Calculated properties

r2SCAN meta-GGA gives C incorporated interstitially at a (101) twin boundary (TB) in MnP-type NiSi (number of solute atoms per unit GB area = 0.99 nm⁻²) (remark: a lower structure may exist) a net atomic charge of the C solute from Bader analysis of -2.69 e.
r2SCAN+rVV10 gives the band of the antisymmetric N-C stretch of CH3 bonded to N (mixed with the rock of CH3 bonded to N; the lower in wavenumber of 2 such; one mode per cell) at the reacting site after the step SiMe3* → SiMe2* + Me* (earlier: SiMe3(NMe2) dissociates at its bond to NMe2) on pristine Ir(111) (slab model with a cell area of 1.0 nm²) (remark: the product may have lower forms) a mean length of the bonds involved in the stretch of 1.469 angstrom, a Cartesian interatomic force constant along the bond of 17.7 eV/Å² and an assigned motion's contribution to the vibrational band of 45 %.
rev-vdW-DF2//r2SCAN+rVV10 gives the removal of one surface atom as RuI4(g) on Ru(0001) slab, initially bare, with I surface coverage of 5.3 atoms per square nanometre (in-plane supercell area: 0.76 nm2) (remark: not checked against measurements; an upper bound) an energy cost of removal at the easiest site found, with any ligands abstracted from the surface of 11.79 eV.
LAK on r2SCAN geometries gives an In atom (neighbours O at 2.06, 2.13 and 2.19 Å; nearest metal Ga at 3.12 Å; 2.06 Å from the defect) with the most spin in its sphere at an O vacancy (charge +1; the missing O was bonded to 1 In and 2 Ga; nearest metals In at 2.1 Å, Ga at 2.2 Å, Ga at 2.4 Å, Ga at 2.8 Å and Ga at 2.8 Å) in amorphous oxide of In and Ga in the atomic ratio 1:5 (remark: not checked against measurements; a learned potential made the glass; the isotropic part lacks core polarization; this form is never the stable one in HSE06) an isotropic hyperfine interaction with the indium-115 nucleus of 6928 MHz, a smallest-magnitude principal value of the ¹¹⁵In hyperfine tensor of 6838 MHz, an intermediate-magnitude principal value of the ¹¹⁵In hyperfine tensor of 6840 MHz and a ¹¹⁵In hyperfine coupling tensor principal component (largest in magnitude) of 7105 MHz.
r2SCAN meta-GGA gives Ta on In's site in InAl3P4 in P-43m (an ordered alloy) (remark: the spin is unsure) an unpaired-spin count for q = +2 of 0.0, an unpaired-spin count for q = +1 of 1, an unpaired-spin count for q = 0 of 2, a Ta site-projected magnetic moment inside the PAW augmentation sphere, defect charge +1 of 0.63 μ_B and a Ta site-projected magnetic moment inside the PAW augmentation sphere, defect charge 0 of 1.17 μ_B.
r2SCAN ΔSCF on r2SCAN+rVV10 geometries predicts that a surface O atom (bonded to 2 H and Al; donating an H bond to Cl, donating an H bond to O; level with the adsorbate-free surface's top heavy atom) beside reacted HCl (split into Cl (with no bond to the surface) and H (on O)) on AlN(0001) with three OH and one H2O per four outermost Al atoms, one on each (at a coverage of 1.00/nm²) (remark: its lab check passed, but had no case like this; the slab has an unscreened polarization field; the surface is metastable, as it has a lower form; the slab's own field lowers the top's lines by roughly 0.55 eV against the substrate's; other products may be lower) has an O 1s binding energy (referenced to the vacuum level of the adsorbate-free surface, calibrated to one measured line) of 537.80 eV.
RPBE predicts that a single W adatom on Mo(110) under 3% of biaxial compression (remark: the same calculation in r2SCAN+rVV10 missed its lab check on metal adatoms) has an adatom adsorption energy E_ads (gas-phase atom as zero, negative if bound) of -5.980 eV.
RPBE//rev-vdW-DF2 gives the reaction Si3H8* → SiH3SiH2* + SiH3* on Ni-terminated δ-Ni2Si(100) (axes b < a < c) precovered with 2.9 CH2CHCH2 per nm² (periodic surface cell of 1.05 square nanometres) (remark: the layer rearranges into a higher form than its reference, and a lower one may exist; an adsorbate has partly split) a reverse activation energy relative to the separately adsorbed products of 1.44 eV.
HSE06 ΔSCF on r2SCAN geometries gives the amorphous oxide of In and Ga in the atomic ratio 1:2 (quenched, defect-free, sample ID 7) (remark: such values missed their lab check; a learned potential made the glass) a change in the mean O 1s − In 3d binding energy difference relative to crystalline In2O3 of 0.31 eV and an average O 1s − Ga 2p core-level binding energy difference minus that of crystalline β-Ga2O3 of -0.13 eV.
HISS predicts that a P–Ga defect pair (P_N–Ga_i) in GaN (spin magnetic moments of 0 and 1 μB in charge states +3 and +2, respectively, metastable in charge state +2) (remark: one charge is never the lowest (negative U); this method missed its lab check) has a (3+/2+) charge transition level above the VBM of 2.65 eV and a (3+/2+) charge transition level below the CBM of 1.41 eV.
HSE06 hybrid DFT gives the N-decorated V_O near the interface between the (001) face of monoclinic HfO2 and amorphous SiO2 (defect depth 0.8 Å from interface 2, host m-HfO2) (remark: one site in one model; this method missed its lab check) an isotropic 14N hyperfine splitting constant of the atom bearing the most spin density, in the +2 charge state of 28.3 MHz.
rev-vdW-DF2 gives an ordered monolayer of the alkene C20H40 (C-H* + R-CH=CH2 → C-CH2CH2R*, R = octadecyl) on H-terminated (111) face of diamond, one H on every top C atom (coverage 5.21 molecules nm⁻², 2 per surface cell) (remark: not checked against measurements) a monolayer formation energy per molecule from the uncoated substrate and the vapor (negative values favorable) of -1.82 eV and an areal reaction energy ΔE/A (uncoated surface and gas as reference, ΔE < 0 favorable) of -9.5 eV/nm².
r2SCAN+rVV10 predicts that a freestanding (001)-oriented monoclinic ZrO2 (P21/c) thin film with a thickness of 6 cation layers (2×1 surface cell, unpassivated surfaces, 1 Sr_Zr and 1 V_O per 54 Å² supercell, dopants in the central layers of the slab) (remark: not checked against measurements; the doped film is only metastable; the k-mesh can miss a band edge) has an ionization potential (IP) at the face with the higher vacuum level of 8.12 eV, an IE (lower-E_vac face) of 7.53 eV, an electron affinity (EA) at the higher-vacuum-level face of 4.36 eV, an electron affinity of the surface with the lower vacuum level of 3.78 eV and a calculated bandgap energy (counting any surface states) of 3.75 eV.
r2SCAN-D4//ωB97X-D3(BJ) gives an intermediate of the gas-phase oxidative addition Rh(hfac)(CO) + HCl → RhH(hfac)Cl(CO) (singlet, with both the old and the new bonds; hfac: hexafluoroacetylacetonate) (remark: not checked against measurements) an enthalpy change from the free reactants at 298 K of -94.0 kJ mol⁻¹.
LAK on r2SCAN geometries predicts that InP (F-43m) with Hf on 3.12% of the In sites (6.1×10²⁰ cm⁻³) (periodic array of neutral dopants, at the undoped r2SCAN+rVV10 lattice, no spin-orbit coupling) (remark: the same calculation in HSE06 missed its lab check; dopant states pin the Fermi level, so the carrier count is an estimate) has a rigid-band blue shift of the absorption edge of the undoped host at the same electron density of 0.218 eV, an optical effective mass m*_opt from rigidly filling the undoped host's conduction band with as many electrons of 0.144 m0 and a rigid-band unscreened plasma energy of the pristine host at equal electron density of 0.419 eV.
ωB97M-V/SMD//B3LYP-D4 predicts that the aqueous oxidation of the Si-Si bond of SiF3-Si(GeH3)3 (a cluster model of SiGe) by peracetic acid (3 further explicit waters, etchant at 1 mol/L, multistep oxidation) (remark: this method missed its lab check; the change with temperature is unreliable) has an activation free energy at 80 °C (largest rise from the reactants or any earlier minimum) of 59.2 kJ mol⁻¹ and a common logarithm of the transition-state theory (TST) rate per bond per second in 1 molar etchant at 80 °C of 4.1.
HSE06 hybrid DFT predicts that an added N atom (bonded to 1 H at 1.02 Å and 3 In at 2.14 to 2.18 Å; 1.2 Å into the amorphous InGaZnO4 from the interface) at an O vacancy with added NH (charge 0; 1.6 Å into the amorphous InGaZnO4 from the interface) in a stack of amorphous InGaZnO4 capped with amorphous SiO2 (remark: one small model of the interface) has a ground-state IAO charge of N of -0.90 e.
DFT-LDA predicts that polar orthorhombic (Pca21) HfO2 with Ca on 6.25% of the cation sites and compensating vacancies on 3.12% of the O sites (in-plane lattice fixed to the polar phase's (111) plane at 0% biaxial strain, most stable orientation of this phase, one Hf30Ca2O62 special quasirandom structure) (remark: not checked against measurements) has an energy difference from the polar Pca2_1 film, E − E_film(Pca2_1) of 0.0 meV per formula unit.
HSE06 hybrid DFT predicts that substitutional B on the Si site with added H near the SiO2/Si(001) interface (d_int = 7.8 Å (in Si, from interface #1)) (remark: one site in one model) has a total spin moment in charge state -1 of 1 μ_B and a largest Hirshfeld-projected spin on any one atom, an Si atom, charge state -1 of 0.26 μ_B.
r2SCAN meta-GGA predicts that Be at an Ta site in a-Ta50N32O18 (mean across local environments, one per site) (remark: not checked against measurements; a learned potential made the glass; some hops end in hardly any well; some hops don't start from their lowest state; sites were chosen for an easy hop of the host's atom) has an Em (hop into adjacent Ta vacancy) of 0.62 eV.
rev-vdW-DF2//r2SCAN+rVV10 gives the ligand transfer F* + SiCl4 → Cl* + SiFCl3, which hands Cl to a top Zr atom (originally bonded to 5 F and 3 O; already with 2 Cl in place of as many F) on fluorinated (-111) surface of monoclinic ZrO2 with 18.0 F atoms per nm² (in-plane supercell area: 1.33 nm2) (remark: not checked against measurements; the starting surface has a lower form; the surface is metastable, as it has a lower form) an E_ads of the reactant prior to reaction (more negative = stronger binding) of -0.39 eV, a reaction energy at infinite separation of both reactants and products of 0.29 eV, a reaction energy with products still adsorbed, relative to the separated reactants of 0.11 eV and a product desorption energy of 0.18 eV.
RPBE gives a single Ru adatom on Ta(110) with 0.25 ML Mn substituted into the top layer (remark: not checked against measurements; the clean slab's structure differs between functionals; the added element's arrangement is assumed) an adatom migration barrier for hopping in the most favorable direction of 0.732 eV and an Ea for exchange with a surface atom of 0.530 eV.
r2SCAN meta-GGA predicts that a Sc–Cu defect pair (Sc_Hf–Cu_i) in monoclinic HfO2 (μ_tot(q = +2) = 0 μB, μ_tot(q = +1) = 1 μB) has an offset ΔQ of the potential energy curve minima for charge states +2 and +1 of 1.85 amu^½ Å and a maximum atomic displacement between charge states +2 and +1 of 0.10 angstrom.
harmonic transition-state theory on r2SCAN+rVV10//rev-vdW-DF2 predicts that the surface reaction SiH3Cl* → SiH2Cl* + H* on silicon-terminated NbSi2(10-12) precovered with 7.8 CH3/nm² (periodic surface cell of 1.53 square nanometres) (remark: the same calculation in rev-vdW-DF2 missed its lab check on clean surfaces' barriers; the surface itself rearranges; the layer rearranges into a higher form than its reference, and a lower one may exist; may include a further rebuilding of the surface; any barrier to entering the layer is left out) has a log10 of the reactive sticking coefficient at 300 °C, neglecting site blocking by the layer of -0.8.